{"compound": "In2CuSb", "space_group": "Amm2", "method": "HSE12s", "mean Fermi speed [10⁵ m/s]": 7.820}
{"compound": "chalcopyrite CdSiP2", "system": "(001) biaxial strain, ε = -0.75%", "method": "r2SCAN", "V/N [Å³ per atom]": 21.1}
{"compound": "Mg4Sn3", "space_group": "Immm", "system": "under +5.4% shear between [100] and [010]", "method": "HSE06", "N(E) within ~0.2 eV of EF [states/eV per atom]": 0.323, "E_strain [meV per atom]": 3.446, "tangential stress [GPa]": 0.873}
{"compound": "Ni2Co7", "space_group": "Immm", "method": "PET-OMat-S (machine-learned potential)", "remark": "without LO-TO splitting", "highest phonon wavenumber at q = 0 (without LO–TO splitting) [cm⁻¹]": 255}
{"compound": "Mg2LuAu2Ga2", "space_group": "R-3m", "method": "vdW-DF-cx", "N(E) within ~0.2 eV of EF [states/eV per atom]": 0.434}
{"compound": "Ta5VCoSb", "space_group": "Pmm2", "method": "PBEsol+DMFT", "calculated band gap Eg [eV]": 0.00}
{"compound": "Ti3Nb3Au2", "space_group": "R32", "method": "PET-OMat-S (machine-learned potential)", "Hill-averaged shear modulus GH [GPa]": 67.50, "aggregate Young's modulus Y (VRH) [GPa]": 176.8, "C11 [GPa]": 245.1, "C12 [GPa]": 101.3, "C13 [GPa]": 123.0, "C33 [GPa]": 209.3}
{"compound": "AuZnGa2", "space_group": "Cmcm", "method": "PET-MAD-S 1.6 (machine-learned potential)", "ΔHf [eV per atom]": -0.10}